First-principles data

| Crystal | System | Theory | Remark | Gibbs energy barrier at 25 °C (largest rise from the reactants or any minimum reached first) [kJ/mol] |
|---|---|---|---|---|
| Si(OH)3-OH(aq) hydrolysis via Si–O scission | 6 further explicit waters, in pure water, an alternative to the lowest path found, associative path | LC-ωPBE-D3(BJ)/SMD//B3LYP-D4 | this method missed its lab check | 79.1 |